Calculated properties

the reaction MoH2Cp2* → MoH2(Cp)* + (Cp)* on Mo(110) precovered with 4.6 H per nm², 1.75 nm² cell
functional: r2SCAN+rVV10//rev-vdW-DF2
remark: the same calculation in rev-vdW-DF2 missed its lab check on clean surfaces' barriers
forward barrier Ea,fwd, referenced to the adsorbed reactant: 0.32 eV
saddle-point energy with respect to the gaseous reactant: -4.60 eV

CNH2(a) → NH2(a) + C(a) on the ruthenium (10-11) surface
functional: r2SCAN+rVV10//rev-vdW-DF2
remark: the same calculation in rev-vdW-DF2 missed its lab check
forward barrier Ea,fwd, referenced to the adsorbed reactant: 1.18 eV